{"compound": "NC4H8⁻ formation from HfCl3(NC4H8) by gas-phase DEA with loss of neutral HfCl3", "system": "ligand: pyrrolidino", "method": "ωB97M-V//ωB97X-D3(BJ)", "remark": "not checked against measurements", "thermochemical threshold energy at 0 K [eV]": 3.69}
{"compound": "gaseous EtSH⁻", "system": "doublet, in loosely held pieces, anion of: ethanethiol", "method": "ωB97X-D3(BJ)", "remark": "the ion is at best metastable", "zero-point energy [eV]": 1.809}